Computed values

Crystal, Space group, Theory, Formation energy [eV atom⁻¹]
Fe(OH)Br, "C2/m, No. 12", r²SCAN+U+rVV10, -1.1